Computed values

compound; symmetry; theory; result
Hf2MgO5; Cmcm, orthorhombic; GW (G0W0 from r²SCAN); "theoretical smallest direct gap 7.16 eV; quasiparticle weight at the valence band maximum 0.78; quasiparticle weight at the conduction band minimum 0.85; theoretical band gap in the presence of spin-orbit coupling 7.15 eV; theoretical SOC-corrected minimum direct gap 7.15 eV"
C22H24N2O6S; P1, triclinic; HSE; "theoretical smallest direct gap 3.34 eV; theoretical band gap in the presence of spin-orbit coupling 3.32 eV"
Cs2SiP2; Ibam, orthorhombic; GW (G0W0 from r²SCAN); "theoretical smallest direct gap 2.83 eV; quasiparticle weight at the valence band maximum 0.76; quasiparticle weight at the conduction band minimum 0.79; theoretical band gap in the presence of spin-orbit coupling 2.56 eV; theoretical SOC-corrected minimum direct gap 2.83 eV"
C4H7N8NaO3; P-1; HSE; "theoretical smallest direct gap 4.73 eV; theoretical band gap in the presence of spin-orbit coupling 4.62 eV"
NpCrK2Te4; P2/m, monoclinic; HSE; theoretical smallest direct gap 0.61 eV
Ba5BiAs2; I4/mcm; HSE; theoretical smallest direct gap 0.31 eV
PtLaCl; R-3m, rhombohedral; HSE; "theoretical smallest direct gap 1.78 eV; theoretical band gap in the presence of spin-orbit coupling 1.39 eV; theoretical SOC-corrected minimum direct gap 1.71 eV"
Sn2USrS6; R3, rhombohedral; HSE; "theoretical smallest direct gap 1.49 eV; theoretical band gap in the presence of spin-orbit coupling 0.98 eV; theoretical SOC-corrected minimum direct gap 1.19 eV"
CsVS2O8; R-3, rhombohedral; HSE; theoretical smallest direct gap 3.47 eV
TlPbVO5; C2/c; HSE; "theoretical smallest direct gap 3.30 eV; theoretical band gap in the presence of spin-orbit coupling 3.01 eV; theoretical SOC-corrected minimum direct gap 3.25 eV"
LiCoC2O6; R-3, rhombohedral; HSE; "theoretical smallest direct gap 4.32 eV; theoretical band gap in the presence of spin-orbit coupling 4.23 eV"
Na2Nb2MoS6; R32; HSE; "theoretical smallest direct gap 1.59 eV; theoretical band gap in the presence of spin-orbit coupling 1.49 eV"